Calculated properties

Ta on Hf's site in HfZrO4 (Cmmm) was studied in G0W0 from r2SCAN + r2SCAN relaxation energies (remark: spin-orbit coupling matters here, and is left out; less sure for a partly filled d or f shell; the host's gap may be too narrow; not converged with the cell's size; not checked against measurements), where its (+1/0) thermodynamic transition level above the valence band edge equals 4.79 eV. A B interstitial in 2H-aluminium nitride was studied in DD-RSH-CAM (remark: a lower state may be missing; a charge may not be stable; this method missed its lab check), where its (+3/+2) thermodynamic transition level above the valence band edge equals 3.00 eV, its (+3/+2) thermodynamic transition level below the conduction band edge equals 3.40 eV, its (+2/+1) thermodynamic transition level above the valence band edge equals 3.12 eV and its (+2/+1) thermodynamic transition level below the conduction band edge equals 3.28 eV.